DFT results

| Formula | Symmetry | Theory | Remark | Result |
|---|---|---|---|---|
| ZrAs2O6F2 | P-3m1 | DFT-LDA | - | computed minimum direct energy gap 3.853 eV |
| TaMo2S4 | C2/m | RPA@PBEsol | doubtful: it includes the strain energy of another functional's geometry | formation energy from the elements -0.89 eV atom⁻¹ |